Formula, Space group, System, Functional, Remark, Result
pseudomorphic W overlayer on Rh(111), -, 3-monolayer film, r²SCAN+rVV10, the slab's magnetism may be an artefact, "vacuum level relative to the Fermi level 5.69 eV; shortest adlayer–Rh(substrate) interatomic distance, first adlayer 2.66 Å; average Bader charge of the first-layer atoms 0.31 e; magnitude of the Hirshfeld spin population N↑ − N↓ per atom in the top layer 0.00 μ_B; surface-layer d-band centre with respect to the Fermi level 0.17 eV"
an adlayer of atomic C on N/Ti-terminated TiN(100), -, 1.07 nm² cell, rev-vdW-DF2, the surface itself rearranges, "work function for an areal density of 5.6 adsorbates per nm² 4.98 eV; q_Bader per adsorbate (average, 5.6 nm⁻²) -0.27 e; work function for an areal density of 9.3 adsorbates per nm² 5.39 eV; q_Bader per adsorbate (average, 9.3 nm⁻²) -0.29 e; work function for an areal density of 11.2 adsorbates per nm² 4.79 eV; q_Bader per adsorbate (average, 11.2 nm⁻²) -0.39 e"
Al₃Sc, Pm3̄m, "suspended (111)-oriented film, 2.36 nm in thickness,, 10 monolayers", RPBE on rescaled r²SCAN geometries, this method missed its lab check on elements' work functions, workfunction ϕ 4.20 eV
NiSi, Pnma, "freestanding nanowire (growth direction [100], diameter 1.5 nm), 76 atoms per unit cell, composition Ni₃₈Si₃₈", PBEsol on rescaled r²SCAN geometries, this method missed its lab check on elements' work functions, workfunction ϕ 4.70 eV